Q: What does r²SCAN give for rhombohedral Al$_9$Ca$_2$Sr [#166]?
A: The absorption of a small sphere in water (400 to 700 nm) is 12 μm²/μm³ and the absorption of a small sphere in water (700 to 1350 nm) is 3.5 μm²/μm³.

Q: What does r²SCAN give for tetragonal Al$_4$AuNi$_5$ [#123]?
A: The absorption of a small sphere in water (400 to 700 nm) is 24 μm²/μm³ and the absorption of a small sphere in water (700 to 1350 nm) is 5.7 μm²/μm³.

Task: estimate the r²SCAN result for tetragonal GaInPd$_2$Ba [#129].
Answer: absorption of a small sphere in water (400 to 700 nm) 31 μm²/μm³ and absorption of a small sphere in water (700 to 1350 nm) 4.9 μm²/μm³

Q: What does r²SCAN give for monoclinic Ga$_2$Ag$_3$La [#12]?
A: The absorption of a small sphere in water (400 to 700 nm) is 25 μm²/μm³ and the absorption of a small sphere in water (700 to 1350 nm) is 5.1 μm²/μm³.

Task: estimate the r2SCAN+rVV10 result for orthorhombic AsTe$_2$ [#62].
Answer: absorption of a small sphere in water (400 to 700 nm) 13 μm²/μm³ and absorption of a small sphere in water (700 to 1350 nm) 3.3 μm²/μm³

Task: estimate the r2SCAN+rVV10 result for Zr2TiTe6 [C2/m].
Answer: absorption of a small sphere in water (400 to 700 nm) 17 μm²/μm³ and absorption of a small sphere in water (700 to 1350 nm) 5.4 μm²/μm³

Q: What does r²SCAN give for monoclinic Pt$_5$La$_6$ [#12]?
A: The absorption of a small sphere in water (400 to 700 nm) is 25 μm²/μm³ and the absorption of a small sphere in water (700 to 1350 nm) is 4.7 μm²/μm³.

Q: What does r²SCAN give for rhombohedral Cu$_2$Mg$_7$Ca$_3$ [#166]?
A: The absorption of a small sphere in water (400 to 700 nm) is 30 μm²/μm³ and the absorption of a small sphere in water (700 to 1350 nm) is 2.1 μm²/μm³.

Q: What does r²SCAN give for NaLaCo4P4 [P4/mmm]?
A: The absorption of a small sphere in water (400 to 700 nm) is 22 μm²/μm³ and the absorption of a small sphere in water (700 to 1350 nm) is 7.7 μm²/μm³.

Task: estimate the r²SCAN result for Ta2GeB [P63/mmc].
Answer: absorption of a small sphere in water (400 to 700 nm) 11 μm²/μm³ and absorption of a small sphere in water (700 to 1350 nm) 5.9 μm²/μm³

Q: What does r²SCAN give for CaMgGa4 [P-6m2]?
A: The absorption of a small sphere in water (400 to 700 nm) is 7.9 μm²/μm³ and the absorption of a small sphere in water (700 to 1350 nm) is 2.4 μm²/μm³.

Task: estimate the r²SCAN result for orthorhombic SnPd$_2$Li$_3$ [#70].
Answer: absorption of a small sphere in water (400 to 700 nm) 28 μm²/μm³ and absorption of a small sphere in water (700 to 1350 nm) 6.9 μm²/μm³

Task: estimate the r²SCAN result for orthorhombic Ga$_4$Mg$_3$Ca$_2$ [#64].
Answer: absorption of a small sphere in water (400 to 700 nm) 15 μm²/μm³ and absorption of a small sphere in water (700 to 1350 nm) 3.5 μm²/μm³

Task: estimate the r²SCAN result for hexagonal In$_3$RhMg$_3$ [#194].
Answer: absorption of a small sphere in water (400 to 700 nm) 13 μm²/μm³ and absorption of a small sphere in water (700 to 1350 nm) 3.7 μm²/μm³

Task: estimate the r²SCAN result for cubic SnLa$_{12}$Si$_6$ [#204].
Answer: absorption of a small sphere in water (400 to 700 nm) 18 μm²/μm³ and absorption of a small sphere in water (700 to 1350 nm) 4.6 μm²/μm³

Task: estimate the r²SCAN result for tetragonal Zn$_2$Ni$_5$Sb [#139].
Answer: absorption of a small sphere in water (400 to 700 nm) 23 μm²/μm³ and absorption of a small sphere in water (700 to 1350 nm) 4.4 μm²/μm³

Q: What does r²SCAN give for trigonal Cu$_2$LaBaSi$_2$ [#164]?
A: The absorption of a small sphere in water (400 to 700 nm) is 23 μm²/μm³ and the absorption of a small sphere in water (700 to 1350 nm) is 5.8 μm²/μm³.

Q: What does r²SCAN give for Ti2MoNi [Fm-3m]?
A: The absorption of a small sphere in water (400 to 700 nm) is 9.0 μm²/μm³ and the absorption of a small sphere in water (700 to 1350 nm) is 3.4 μm²/μm³.

Task: estimate the r²SCAN result for monoclinic ZnAg$_5$ [#8].
Answer: absorption of a small sphere in water (400 to 700 nm) 24 μm²/μm³ and absorption of a small sphere in water (700 to 1350 nm) 1.4 μm²/μm³

Task: estimate the r²SCAN result for orthorhombic InPd$_2$Ca$_2$ [#65].
Answer: absorption of a small sphere in water (400 to 700 nm) 28 μm²/μm³ and absorption of a small sphere in water (700 to 1350 nm) 7.9 μm²/μm³

Q: What does r²SCAN give for NiIr [C2/m]?
A: The absorption of a small sphere in water (400 to 700 nm) is 8.5 μm²/μm³ and the absorption of a small sphere in water (700 to 1350 nm) is 1.8 μm²/μm³.

Q: What does r²SCAN give for tetragonal Sn$_3$Pt$_{12}$Sc [#123]?
A: The absorption of a small sphere in water (400 to 700 nm) is 9.4 μm²/μm³ and the absorption of a small sphere in water (700 to 1350 nm) is 2.7 μm²/μm³.

Task: estimate the r²SCAN result for Ca2RhGe2 [P4/mbm].
Answer: absorption of a small sphere in water (400 to 700 nm) 16 μm²/μm³ and absorption of a small sphere in water (700 to 1350 nm) 4.1 μm²/μm³

Task: estimate the r²SCAN result for BaPtAl9 [P63/mmc].
Answer: absorption of a small sphere in water (400 to 700 nm) 9.1 μm²/μm³ and absorption of a small sphere in water (700 to 1350 nm) 3.3 μm²/μm³

Q: What does r²SCAN give for cubic AlIr$_2$Mg [#225]?
A: The absorption of a small sphere in water (400 to 700 nm) is 19 μm²/μm³ and the absorption of a small sphere in water (700 to 1350 nm) is 9.9 μm²/μm³.

Task: estimate the r²SCAN result for tetragonal CuErAs$_2$ [#129].
Answer: absorption of a small sphere in water (400 to 700 nm) 16 μm²/μm³ and absorption of a small sphere in water (700 to 1350 nm) 6.0 μm²/μm³

Q: What does r²SCAN give for tetragonal ZnRh$_3$Hf$_4$ [#139]?
A: The absorption of a small sphere in water (400 to 700 nm) is 19 μm²/μm³ and the absorption of a small sphere in water (700 to 1350 nm) is 5.4 μm²/μm³.

Q: What does r²SCAN give for tetragonal PtLaSiN [#129]?
A: The absorption of a small sphere in water (400 to 700 nm) is 14 μm²/μm³ and the absorption of a small sphere in water (700 to 1350 nm) is 12 μm²/μm³.

Q: What does r²SCAN give for AuSc3N2 [P63/mmc]?
A: The absorption of a small sphere in water (400 to 700 nm) is 24 μm²/μm³ and the absorption of a small sphere in water (700 to 1350 nm) is 7.5 μm²/μm³.

Task: estimate the r²SCAN result for monoclinic Au$_2$Pd$_3$Y$_2$ [#12].
Answer: absorption of a small sphere in water (400 to 700 nm) 17 μm²/μm³ and absorption of a small sphere in water (700 to 1350 nm) 6.7 μm²/μm³

Task: estimate the r²SCAN result for cubic Sn$_3$RuLa [#223].
Answer: absorption of a small sphere in water (400 to 700 nm) 13 μm²/μm³ and absorption of a small sphere in water (700 to 1350 nm) 3.4 μm²/μm³

Task: estimate the r²SCAN result for tetragonal Sn$_4$Ru [#139].
Answer: absorption of a small sphere in water (400 to 700 nm) 10 μm²/μm³ and absorption of a small sphere in water (700 to 1350 nm) 6.4 μm²/μm³